We ran SCAN on Bi2Ca3Sr2O2 (P-4m2, no. 115) and found that its hole eff. mass (directional harmonic avg.) is 0.203 m_0 and its formation energy referenced to the P4/mmm phases of Sr5Bi2O2 and Ca5Bi2O2 is 11.86 meV atom⁻¹.

We ran r²SCAN+SOC on Al2GaAs3 (Pmn21, no. 31) and found that its hole eff. mass (directional harmonic avg.) is 0.212 m_0.